1. alpha-quartz SiO2, complex of Al incorporated on the Si sublattice and C incorporated on the Si sublattice (Al(Si)–C(Si)), total magnetic moment 2 μB for q = +1 and 1 μB for q = 0: r²SCAN (remark: such energies were too low in their lab check) vertical transition energy for radiative electron capture, initial charge state +1 5.94 eV, vertical absorption energy for exciting a valence band electron to the defect at charge +1 0.67 eV
2. layered hexagonal (held flat) AlN with Sr on 8.33% of the cation sites and Ti on 8.33% of the cation sites, stress-free, one quasi-random Al40Sr4Ti4N48 cell: LDA (remark: not checked against measurements) lattice parameter a 3.364 angstrom, cell parameter c 4.251 angstrom
3. underdense amorphous InGaZnO4 of density 5.24 g/cm³, Ga atom (bonded to 4 O; 2.89 Å from the defect) at interstitial H (charge +1; as a hydroxyl; nearest metals Zn at 2.4 Å, Zn at 2.4 Å, Zn at 2.7 Å, In at 2.8 Å and Ga at 2.9 Å): HSE06 on r²SCAN geometries (remark: such values missed their lab check; a learned potential made the glass; includes a lasting rearrangement of the glass) ⁷¹Ga quadrupolar coupling constant C_Q 18.3 MHz
4. amorphous In-Zn oxide (In:Zn = 2:1), O atom (neighbours Zn at 1.97 Å (which has 4 O), In at 2.09 Å (3 O), In at 2.31 Å (6 O), In at 2.40 Å (5 O); 3.37 Å from the defect) at an O vacancy with one H 2.7 Å away (charge 0; as H on metal; the missing O was bonded to 3 In; the metals nearest to the vacant site are In at 1.7 Å, Zn at 2.4 Å, In at 2.5 Å, Zn at 2.5 Å and Zn at 3.2 Å): r²SCAN (remark: not checked against measurements; a learned potential made the glass; the structure isn't a minimum in HSE06; it may ionize in a larger cell; this form is never the stable one in HSE06) ¹⁷O a_iso -25.4 MHz, ¹⁷O hyperfine tensor eigenvalue closest to zero -12.7 MHz, principal value of A(¹⁷O) with the second-largest magnitude -12.8 MHz, largest-magnitude ¹⁷O A-tensor principal component -50.7 MHz
5. insertion reaction Al(CH3)2Cl + SiHCl → Al(SiHClCH3)(CH3)Cl in the gas phase: ωB97M-V//ωB97X-D3(BJ) 298 K reaction enthalpy -175.1 kJ mol⁻¹, Gibbs free energy of reaction at 100 °C and 1 bar -115.2 kJ mol⁻¹, Gibbs free energy of reaction at 200 °C and 1 bar -98.6 kJ mol⁻¹, Gibbs free energy of reaction at 300 °C and 1 bar -82.1 kJ mol⁻¹, Gibbs free energy of reaction at 400 °C and 1 bar -65.6 kJ mol⁻¹
6. cyclopentadienyl complex Al(CH3CH(CH2)CH3)2Cp adsorbed on the Al-terminated (10-11) surface of Ni2Al3: optB88-vdW//rev-vdW-DF2 (remark: the same calculation in rev-vdW-DF2 missed its lab check on binding energies; an adsorbate's ring lies on the surface, and has nearly left its metal) harmonic Gibbs free energy of adsorption at 10 Pa and 200 °C -0.65 eV, harmonic Gibbs free energy of adsorption at 10 Pa and 300 °C -0.33 eV, harmonic Gibbs free energy of adsorption at 10 Pa and 400 °C -0.01 eV
7. Ni(acac)2(g) + NH2(g) → Ni(CH3C(O)CHC(CH2)O)(acac)(g) + NH3(g), acac: acetylacetonate: PBE0-D3(BJ)//ωB97X-D3(BJ) (remark: the same calculation in ωB97M-V missed its lab check on activation energies; a ground state's spin is unsure) quartet-path enthalpy barrier at 298 K measured from the separated reactants 9.5 kJ mol⁻¹
8. amorphous Ga-Zn oxide (Ga:Zn = 1:5), Zn atom (neighbours O at 1.91, 1.93, 2.00 and 2.02 Å; nearest metal Zn at 2.78 Å), defect-free, quenched sample 5: HSE06 ΔSCF on r²SCAN geometries (remark: not checked against measurements; a learned potential made the glass) zinc 2p core-level binding energy minus its mean value in the film without defects -0.20 eV
9. reaction of H3O⁺(aq) with the GeO2 model cluster Ge(OH)3-OGe(OH)3 that hydrolyzes the Ge–O bond, associative pathway, 6 additional explicit waters, etchant concentration 1 mol/L: PBE0-D3(BJ)/SMD//B3LYP-D4 (remark: this method missed its lab check; probably too high, as the hydronium must stay beside the bond) overall free-energy barrier ΔG‡ (25 °C, largest climb from the reactants or any earlier minimum) 41.9 kJ mol⁻¹, lg(k/s⁻¹) per bond from Eyring theory at 25 °C and c(etchant) = 1 mol/L 5.5
10. gas-phase abstraction Rh(EtCp)(CO)2 + H → Rh(cyclo[C(CHCH3)CHCHCHCH])(CO)2 + H2: transition-state theory with Eckart tunneling on PW6B95-D3(BJ)//ωB97X-D3(BJ) (remark: not checked against measurements) log10(k∞/cm³ molecule⁻¹ s⁻¹) at 100 °C -12.7, log10(k∞/cm³ molecule⁻¹ s⁻¹) at 200 °C -12.4, log10(k∞/cm³ molecule⁻¹ s⁻¹) at 300 °C -12.1, log10(k∞/cm³ molecule⁻¹ s⁻¹) at 400 °C -11.8
11. amorphous phase of In-Ga-Zn-O with 4:1:1 cation stoichiometry, O atom (bonded to 3 In and 1 Ga; 3.84 Å from the defect) at an O vacancy holding one H (charge -1; as H on metal; the missing O was bonded to 4 In; nearest metals In at 1.6 Å, In at 2.0 Å, In at 2.3 Å, In at 2.7 Å and In at 3.8 Å): LAK on r²SCAN geometries (remark: such values missed their lab check; a learned potential made the glass; it may ionize in a larger cell; metals trap two of the electrons, and in HSE06 such forms are almost never as stable as charge +1) ¹⁷O quadrupole coupling constant (C_Q) -2.25 MHz
12. amorphous In-Zn oxide (In:Zn = 1:5), O atom (bonded to 1 In and 3 Zn; 2.82 Å from the defect) at two interstitial H from a split H2 (charge 0; as one H on metal and a hydroxyl; the metals nearest to either H are Zn at 1.7 Å, Zn at 1.7 Å, Zn at 2.3 Å, Zn at 2.4 Å and Zn at 2.6 Å): r²SCAN (remark: not checked against measurements; a learned potential made the glass; with the core hole its sign may differ) initial-state contribution to the O 1s binding energy shift from the average over O atoms in the defect-free film -0.13 eV, initial-state oxygen 1s core-electron binding energy minus that of the same atom without the defect -0.01 eV
13. C-type Y2O3, complex of N incorporated on the O sublattice and N incorporated on the O sublattice (N(O)–N(O)), charge +3, spin 1/2, about C1 symmetry, nucleus: O with 4 Y at 2.15 to 2.39 Å, 4.01 Å from the atom with the most spin: r²SCAN on HSE06 geometries (remark: in a test radical the isotropic part was over 25% off the all-electron value) isotropic hyperfine interaction with the oxygen-17 nucleus -1.61 MHz, A_dip(¹⁷O) (A∥ = A_iso + 2A_dip) -1.66 MHz
14. wurtzite GaN alloyed with Ca and Sn at 4.17% and 4.17% of the cation sites, respectively, unstressed, one Ga44Ca2Sn2N48 SQS, +P to −P along the lowest unconstrained path located, 48 f.u. switched: HSE06 on r²SCAN+rVV10 geometries (remark: not checked against measurements) barrier height for polarization switching 99.5 meV per formula unit
15. cubic C1 Nb1 in Fm-3m, vacancy-assisted Ga migration, on the Nb sublattice, in a pair with one Nb vacancy: RPBE on r²SCAN geometries (remark: the same calculation in r2SCAN missed its lab check; the ideal crystal is unstable in this method) Q at fixed vacancy concentration 4.13 eV
16. surface reaction RuOF4_ads → RuOF3_ads + F_ads on Ru(0001) with 11.8 × 10¹⁴ cm⁻² of preadsorbed Si, in-plane cell area 1.02 nm²: RPBE//rev-vdW-DF2 (remark: the surface itself rearranges; an adsorbed state may be short-lived; it may split as it lands; the layer has a lower arrangement that the search missed; further bonds break past the saddle) Ea from the adsorbed reactant 0.01 eV
17. Al1 N1, Zr incorporated on the Al sublattice (Zr(Al)), charge -1, spin 1, about C3v symmetry, nucleus: Al with 4 N at 1.86 to 1.93 Å, 2.84 Å from the atom with the most spin, mean of 3 alike: HSE06 ²⁷Al quadrupolar coupling constant 1.49 MHz, quadrupole asymmetry parameter 0.87, atomic spin population (Voronoi partitioning) 0.070 electrons, p-projected spin magnetization within the atom's PAW sphere 0.005 electrons, d-projected spin magnetization within the atom's PAW sphere 0.013 electrons
18. OH-terminated amorphous HfO2 (6.7 OH nm⁻²), N atom (bonded to 2 C and Si) of intact adsorbed SiH2(NMe2)2, surface concentration Γ = 0.84 nm⁻²: r²SCAN+rVV10 (remark: one small patch, and a learned potential made the glass) bonded N–C distance 1.45 angstrom, bonded N–Si distance 1.69 angstrom, height along the surface normal, measured from the adsorbate-free slab's topmost heavy atom 0.3 angstrom
19. H interstitial in amorphous In-Al-O (In:Al = 2:1), q = -1, d(H–In) = 1.80 Å, 2.02 Å, d_min(H···O) = 2.37 Å: r²SCAN (remark: a learned potential made the glass; this method's wavenumbers just missed their lab check) highest harmonic vibrational frequency of H 1589 cm^-1, H Bader charge -0.42 e
20. Y,F-codoped polar orthorhombic Hf0.5Zr0.5O2 (Pca2₁) with Y on 3.12% of cation sites and F on 1.56% of anion sites, zero stress, one Zr16Hf15YO63F special quasirandom structure (SQS): HSE06 (remark: not checked against measurements) lattice parameter a 5.265 angstrom, b-axis lattice constant 5.056 angstrom, cell parameter c 5.085 angstrom
21. bare Si(100), with buckled dimers (p(2×2)), one impact of a neutral 50 eV Kr atom, incident along the normal, aimed at a point 0.1 Å from the highest Si atom, on a line that passes 0.10 Å from Si at the top and 1.82 Å from Si 1.4 Å below the top, slab at 0 K, at the moment of the greatest force on the projectile: r²SCAN+rVV10 on r²SCAN geometries (remark: not checked against measurements; one trajectory, not a mean) E_pot − E_pot(slab at rest, projectile at ∞) 11.82 eV
22. tetragonal rutile SnO2, complex of N incorporated on the O sublattice and N incorporated on the O sublattice (N(O)–N(O)), charge +2, C1 symmetry, atom: the other of the defect's two N, with 1 N and 2 Sn as neighbours: r²SCAN Einstein wavenumber ν̃_E in the stiffest direction with the remaining atoms held fixed 944 cm^-1, ν̃_E (intermediate-stiffness axis, all other atoms fixed) 527 cm^-1, single-atom vibrational frequency in the softest direction with all other atoms frozen 377 cm^-1
23. Si2H6 on clean Cu(100), non-dissociative adsorption, θ = 0.99 nm⁻²: r²SCAN+rVV10 (remark: at best metastable, as a reacted form is lower in r2SCAN+rVV10) deformation energy of the surface 0.14 eV, adsorbate strain energy (distortion/interaction analysis) 2.69 eV, interaction energy of the deformed adsorbate and surface -4.07 eV, nonlocal dispersion contribution to the adsorption energy -0.45 eV
24. clean platinum (111) surface, ordered monolayer of the alkyne C12H5F17 (R-C≡CH → RCC* + ½ H2, R = 1H,1H,2H,2H-perfluorodecyl), 3 molecules per square nanometre, with 1 in the computational cell: rev-vdW-DF2 (remark: not checked against measurements) ΔE_rxn per molecule (vs uncoated surface + gas, negative if favourable) -2.10 eV, reaction energy per unit area relative to the uncoated surface and gas-phase molecules (negative = favorable) -6.3 eV/nm², substrate work function before coating 5.98 eV
25. amorphous ZrF4, reaction Zr* + 4 F* + 4 H2(g) → Zr vacancy + ZrH4(g) + 4 HF(g) at a top Zr atom (originally bonded to 6 F), surface area of 1.39 nm² per cell: HSE06-D3(BJ)//r²SCAN+rVV10 (remark: r2SCAN+rVV10 missed its lab check on which materials etch; one site of one small amorphous model) overall reaction energy per removed atom 11.67 eV
26. fluorinated wurtzite ZnO(10-10) with 11.9 F per nm², Cl atom (bonded to Mo) of intact adsorbed MoO2Cl2, surface concentration Γ = 0.75 nm⁻²: PBEsol ΔSCF on r²SCAN+rVV10 geometries (remark: its lab check passed, but had no case like this; the surface is metastable, as it has a lower form; partly dissociated, with a bond stretched by over 18%; at best metastable, as a reacted form is lower; a bond of the surface opens) Cl 2p3/2 BE (vs. E_vac of the adsorbate-free surface, one-point calibration to experiment) 204.99 eV
27. rutile (TiO2), Cu incorporated on the Ti sublattice (Cu(Ti)), total magnetic moment 4 μB for q = +1 and 3 μB for q = 0: HISS (remark: the same atoms are lower as another defect; a real capture probably passes through an excited state; depends on the cell's size; from an extrapolated curve; such barriers missed their lab check, and real ones can be far lower) classical electron capture barrier at charge +1 from the configuration coordinate diagram 1.23 eV, electron capture barrier from Marcus theory (initial charge state +1) 0.67 eV
28. ordered Hf0.5Zr0.5O2 in Pc, complex of Ta incorporated on the Hf sublattice and an O-site vacancy (Ta(Hf)–V(O)), spin-1/2 center of approximate C1 symmetry in the 0 charge state, on the O site bonded to 2 Hf and 2 Zr (mean bond length 2.19 Å), polar o-phase, Hf and Zr ordered on alternate (001) planes: DD-PBE0 on HSE06 geometries spin population summed over all Hf atoms 0.04 electrons, spin population summed over all O atoms 0.24 electrons, spin population summed over all Ta atoms 0.59 electrons, spin population summed over all Zr atoms 0.13 electrons
29. amorphous Ga-Zn oxide (Ga:Zn = 1:2), O atom (neighbours Ga at 1.88 Å (which has 5 O), Zn at 1.97 Å (4 O), Zn at 1.98 Å (3 O), Zn at 1.98 Å (3 O); 2.61 Å from the defect) at an O vacancy (charge 0; the missing O was bonded to 1 Ga and 2 Zn; nearest metals Ga at 1.5 Å, Zn at 1.5 Å, Zn at 2.1 Å, Ga at 3.2 Å and Zn at 3.4 Å): r²SCAN ΔSCF (remark: not checked against measurements; a learned potential made the glass) oxygen 1s core-level binding energy minus its mean value in the film without defects -0.03 eV
30. bare tetragonal SrTiO3(001), SrO-ended, ordered monolayer of the carboxylic acid C13H26O2 (R-COOH → RCOO* + H*, R = dodecyl, H* on a surface anion), 3.3 molecules per square nanometre, with 1 in the computational cell: rev-vdW-DF2 (remark: this kind of calculation missed its lab check; such tilts were far too large) tilt angle of the tails relative to the surface normal 54 deg
31. theta-Al2O3, N incorporated on the O sublattice (N(O)), 3-fold Al-coordinated O site, mean distance 1.83 Å, total magnetic moment 0 μB for q = +3 and 1 μB for q = +2: HSE06 (remark: it has rearranged away from the named sites; the same atoms are lower as another defect; a lower electronic state was found; the carrier changes its orbital on the way; one vibration describes it poorly; such barriers missed their lab check, and real ones can be far lower) classical barrier to hole trapping by the defect in charge state +2, from configuration-coordinate curves 0.82 eV
32. second intermediate in the aqueous oxidation of the Si-Si bond of Si(OH)F-Si on an edge of a ten-atom cage cut from silicon and capped with H, as on a (100) face (a cluster model of silicon) by peracetic acid with HF, 3 further explicit waters, etchant at 1 mol/L, its parts already together, multistep oxidation; at this point: adduct: B3LYP-D4/C-PCM Si–Si distance to the leaving group 2.369 angstrom